{"formula": "hexagonal AlNTi2", "sg": "P63/mmc", "case": "Pt(Al) defect", "xc": "r²SCAN", "Bader charge of Pt [e]": -2.66, "magnetic moment of Pt [μB]": 0, "relaxation volume [Å³]": -0.1, "shortest Pt-Ti distance [Å]": 2.84, "shortest Pt-Al distance [Å]": 2.89}
{"formula": "Pt(111)/amorphous HfO2/Pt(111) stack", "case": "Pt atom (bonded to 1 O at 2.02 Å and 9 Pt at 2.62 to 3.04 Å; bonded to the added O; 2.3 Å into the electrode from the electrode's outer plane) at interstitial O (2.9 Å into the electrode from the electrode's outer plane) in a stack", "xc": "r²SCAN", "remark": "one small model of the interface; the stack has a lower, rebuilt form; includes a wider rearrangement of the stack", "Bader charge of Pt (ground state) [e]": 0.23}